CH3OH adsorbed on Hf/N-terminated HfN(100) | r2SCAN+rVV10//rev-vdW-DF2 (remark: the same calculation in rev-vdW-DF2 missed its lab check on binding energies) | ΔG_ads (harmonic approximation, 200 °C, 10 Pa): 0.15 eV | ΔG_ads (harmonic approximation, 300 °C, 10 Pa): 0.39 eV | ΔG_ads (harmonic approximation, 400 °C, 10 Pa): 0.62 eV
CH3F(ads) on Rh(100) | rev-vdW-DF2 (remark: this method missed its lab check on binding energies) | ΔG_ads (harmonic approximation, 200 °C, 10 Pa): 0.74 eV | ΔG_ads (harmonic approximation, 300 °C, 10 Pa): 0.93 eV | ΔG_ads (harmonic approximation, 400 °C, 10 Pa): 1.12 eV
CH3CHCH2 adsorbed on the ZrAl3(110) surface, D0₂₃ structure, Al-terminated | rev-vdW-DF2 (remark: this method missed its lab check on binding energies) | ΔG_ads (harmonic approximation, 200 °C, 10 Pa): 0.35 eV | ΔG_ads (harmonic approximation, 300 °C, 10 Pa): 0.61 eV | ΔG_ads (harmonic approximation, 400 °C, 10 Pa): 0.87 eV
Al(CH3CH(CH2)CH3)2(dmap) adsorbed on Al/Cu-terminated η2-CuAl(001) (axes b < c < a), dmap: 1-dimethylamino-2-propoxide | optB88-vdW//rev-vdW-DF2 (remark: the same calculation in rev-vdW-DF2 missed its lab check on binding energies) | ΔG_ads (harmonic approximation, 200 °C, 10 Pa): -0.95 eV | ΔG_ads (harmonic approximation, 300 °C, 10 Pa): -0.63 eV | ΔG_ads (harmonic approximation, 400 °C, 10 Pa): -0.31 eV
Hhfac adsorbed on Al/Cu-terminated θ-CuAl2(101), Hhfac: hexafluoroacetylacetone (enol) | optB88-vdW//rev-vdW-DF2 (remark: the same calculation in rev-vdW-DF2 missed its lab check on binding energies) | ΔG_ads (harmonic approximation, 200 °C, 10 Pa): -0.63 eV | ΔG_ads (harmonic approximation, 300 °C, 10 Pa): -0.34 eV | ΔG_ads (harmonic approximation, 400 °C, 10 Pa): -0.05 eV